DFT results

We ran DFT-r2SCAN on Ag3Au3In(0001) surface (#146) and found that its E_surf is 0.84 J/m^2.

When PdAu2Si2Se6 (#55) (temperature: 900, bands: hse06, carriers: holes, doping: 19) is calculated with AMSET without the carriers' screening of phonons (r2SCAN's bands fitted to HSE06's, with spin-orbit coupling), the AMSET thermopower at 900 K for 10¹⁹ cm⁻³ hole doping is 450 uV/K, the (S²σ)_max for hole doping (AMSET, T = 900 K) is 5.0 μW/(cm K²), the (S²σ)_max for hole doping along the highest-PF axis (AMSET, T = 900 K) is 7.0 μW/(cm K²), the p-type power factor anisotropy at 900 K (AMSET, best-axis peak over worst-axis value at the same doping) is 1.9 and the dimensionless figure of merit at 900 K, optimized over hole concentration, for an assumed phonon thermal conductivity is 0.40.

We ran DFT-r2SCAN on ordered CdSe0.5S0.5 (#115) (temperature: 300, grain: 50) and found that its lattice thermal conductivity along [001] at 300 K obtained by solving the BTE with r2SCAN force constants is 8.49 W m-1 K-1 and its fraction of bulk lattice thermal conductivity retained at a grain size of 50 nm at 300 K (r2SCAN) is 30 %.

We ran DFT-r2SCAN on Zr3Ta2Ge3(10-11) surface (#193) and found that its E_surf is 2.15 J/m^2.

We ran Boltzmann equation in PET-MAD, on a structure that the potential relaxed and DFT didn't on Ag2ZnO4 (#12) (temperature: 300) and found that its mean LTC at 300 K (phonon Boltzmann equation, machine-learned force field) is 8.01 W m-1 K-1, its maximum directional lattice thermal conductivity κ_lat at T = 300 K (BTE with MLIP force constants) is 9.41 W m-1 K-1, its κL along the lowest-κ direction at 300 K (MLIP, BTE) is 5.59 W m-1 K-1, its lattice thermal conductivity anisotropy ratio κ_max/κ_min at 300 K (BTE, machine-learned potential) is 1.68, its MLIP-BTE average κ_lat at 300 K with no isotope scattering is 8.06 W m-1 K-1 and its avg. phonon linewidth/frequency (300 K, BTE, ML potential) is 3.10 %.

We ran PBEsol, with the gap widened to HSE06's on TlHoS2 (#166) (remark: 4f levels left out) and found that its electronic dielectric constant with a scissor shift to the HSE06 band gap is 6.8 and its total (electronic + ionic) dielectric constant with the gap shifted to that of HSE06 is 26.8.

When TbGaF4 (#8) is calculated with DD-r2SCANH (remark: 4f levels left out), the calculated bandgap energy is 5.08 eV.

We ran Boltzmann equation in the hybrid HSE06 on AgBe3AlO5 (R3m) (temperature: 300) and found that its average lattice thermal conductivity at 300 K from the Boltzmann transport equation (HSE06) is 64.50 W m-1 K-1, its HSE06 lattice thermal conductivity along the least conductive direction at 300 K is 15.67 W m-1 K-1, its lattice thermal conductivity anisotropy κ_max/κ_min at 300 K (HSE06) is 5.7, its mean relative phonon linewidth at 300 K (HSE06) is 0.5 % and its off-diagonal fraction κOD/κL at 300 K from phonon Boltzmann transport at the HSE06 level is 0.00 %.

When MgPdAs (#139) is calculated with DFT-r2SCAN, the cell volume per atom is 18.8 Å³/atom.

When Ba2LaAs2Cl (Pmmn) is calculated with DFT-HSE06, the net magnetic moment μ is 0.00 μ_B/atom.

When TiVO3 (R32) is calculated with r2SCAN+U, the K0 is 207 GPa.

When BiScCl6 (#146) (gap: HSE06, wavelength: 193, period: 100, width: 30, height: 200) is calculated with Meep, on r2SCAN with the gap of HSE06, the wire-grid extinction ratio (ER) at λ = 193 nm is 55.9 dB and the wire-grid transmittance T at λ = 193 nm is 19 %.

We ran Boltzmann equation in r2SCAN on Ba2AlNbO6 (#225) (temperature: 300) and found that its average κL at 300 K (BTE, r2SCAN) is 9.03 W m-1 K-1, its smallest principal value of the lattice thermal conductivity tensor at 300 K calculated with the r²SCAN functional is 9.00 W m-1 K-1, its max-to-min anisotropy ratio of the phonon thermal conductivity at 300 K from r²SCAN BTE calculations is 1.00, its mean relative phonon linewidth at 300 K (BTE, r2SCAN) is 1.88 % and its wave-like tunneling fraction of the lattice thermal conductivity at 300 K from the Boltzmann transport equation with r2SCAN is 5.58 %.

When Zn3Ga2Te4 (#25) is calculated with r2SCAN+rVV10, the shear modulus G is 24 GPa and the elastic modulus (E) is 63 GPa.

We ran DFT-PBEsol on La2Si2ON4(2 0 -1) surface (#4) and found that its ionization potential (IP) is 3.94 eV.

We ran DFT-r2SCAN on Na4CdP2 (#9) and found that its formation energy per atom is -0.45 eV per atom.